First-principles data

Within r²SCAN shifted to the HSE06 gap, Al<sub>4</sub>SnO<sub>7</sub> (No. 31) is found to have an index of refraction for a-polarized light (589 nm) of 1.79, an index of refraction along b at a wavelength of 589 nm of 1.78 and a refractive index at 589 nm for light polarized along c of 1.74.

ScPd<sub>4</sub>Ga<sub>3</sub> (No. 166) was studied in r2SCAN, where its colour parameter L* equals 75, its color coordinate a* equals -1, its b* equals 4 and its CIE 1976 a,b chroma equals 4.

Within r2SCAN, LaIrIn4Ga (P4/mmm) is found to have a V<sub>zz</sub>(La) of 1.53 ×10²¹ V/m², an electric field gradient asymmetry η at the lanthanum nucleus of 0.00, an absolute value of the nuclear quadrupole coupling constant of lanthanum of 7.63 MHz, a highest La NQR frequency of 1.63 MHz, a V<sub>zz</sub>(In) of 23.3 ×10²¹ V/m² and an electric field gradient asymmetry η at the indium nucleus of 0.46.

NiCu<sub>2</sub>Al<sub>3</sub> (No. 65) was studied in r2SCAN, where its imaginary part of the interband dielectric function at 0.5 eV equals 16, its imaginary part of the interband dielectric function at 0.75 eV equals 9.4, its imaginary part of the interband dielectric function at 1 eV equals 11, its imaginary part of the interband dielectric function at 1.25 eV equals 18, its imaginary part of the interband dielectric function at 1.5 eV equals 28 and its imaginary part of the interband dielectric function at 2 eV equals 30.

Tl<sub>4</sub>Pa<sub>3</sub>NbO<sub>12</sub> (No. 229) was studied in r²SCAN shifted to the HSE06 gap, where its refractive index n (λ → ∞) equals 2.35, its ε<sub>inf</sub> equals 5.50, its refractive index at 589 nm equals 2.44, its Abbe value equals 20, its photon energy hν at the 1 per micron onset of direct absorption equals 3.89 eV and its calculated onset–gap separation (E<sub>onset</sub> − E<sub>gap</sub>) equals 0.39 eV.

CuCoFeF<sub>6</sub> (No. 102) was studied in r²SCAN+U, where its spontaneous magnetization equals 0.22 T.

Within r²SCAN+rVV10, Ba<sub>2</sub>Ni<sub>2</sub>Ga (No. 166) is found to have a per-atom electron population of the occupied Ba(5p) states of 6.0, a centroid of the occupied Ba 5p PDOS (E<sub>F</sub> = 0) of -14.21 eV, a per-atom electron population of the occupied Ni(3d) states of 9.0, a centroid of the occupied Ni 3d PDOS (E<sub>F</sub> = 0) of -1.76 eV, a per-atom electron population of the occupied Ga(4s) states of 1.4 and a centroid of the occupied Ga 4s PDOS (E<sub>F</sub> = 0) of -6.88 eV.

Within r²SCAN+U, MoP2O7 (P21) is found to have a nearest-neighbour bond length d(P–O) of 1.49 angstrom and a nearest-neighbour bond length d(Mo–O) of 1.99 angstrom.

Cs<sub>2</sub>VOF<sub>5</sub> (No. 107) was studied in r2SCAN, where its ab-plane effective electron mass equals 31 mₑ and its electron effective mass along c equals 50 mₑ.

ordered Hf<sub>0.6</sub>Zr<sub>0.4</sub> (No. 63) was studied in r2SCAN, where its bulk modulus equals 104 GPa.

BaAg<sub>3</sub>Ga<sub>2</sub> (No. 191) was studied in r2SCAN, where its volume per atom equals 22.1 Å3/atom.

CuAu<sub>6</sub>Ge (No. 139) was studied in r2SCAN, where its average partial charge on copper by Bader partitioning equals 0.39 e, its average partial charge on gold by Bader partitioning equals -0.14 e and its average partial charge on germanium by Bader partitioning equals 0.48 e.

Within r2SCAN, Na<sub>2</sub>Ti<sub>2</sub>Sb<sub>2</sub>O (No. 139) is found to have an average partial charge on sodium by Bader partitioning of 0.82 e, an average partial charge on titanium by Bader partitioning of 1.43 e, an average partial charge on antimony by Bader partitioning of -1.55 e and an average partial charge on oxygen by Bader partitioning of -1.42 e.

La<sub>2</sub>MgPd<sub>5</sub> (No. 107) was studied in r2SCAN, where its Fermi-level density of states equals 0.43 per eV per atom.

Ba<sub>3</sub>In<sub>2</sub>OsO<sub>9</sub> (No. 71) was studied in r2SCAN, where its spontaneous magnetization equals 0.11 T and its spin polarization at the Fermi level equals 100 %.

Within r²SCAN+rVV10, AlCrSe<sub>3</sub> (No. 11) is found to have a V<sub>zz</sub>(Al) of 2.16 ×10²¹ V/m², an electric field gradient asymmetry η at the aluminum nucleus of 0.72, an absolute value of the nuclear quadrupole coupling constant of aluminum of 7.65 MHz, a highest Al NQR frequency of 2.12 MHz, a V<sub>zz</sub>(Cr) of 2.58 ×10²¹ V/m² and an electric field gradient asymmetry η at the chromium nucleus of 0.31.